1. monoclinic zirconium dioxide, Ir-for-Zr substitution (IrZr), charge -2, spin 1/2, about C1 symmetry, nucleus: Zr with 7 O at 2.06 to 2.29 Å and 1 Ir at 2.83 Å, 2.83 Å from the atom with the most spin: DD-PBE0 on HSE06 geometries (remark: hardly checked against measurements for such a metal; this charge is never the stable one; the isotropic part is numerically unsure by about 3 MHz; the isotropic part lacks core polarization) ⁹¹Zr isotropic hyperfine coupling constant 2.55 MHz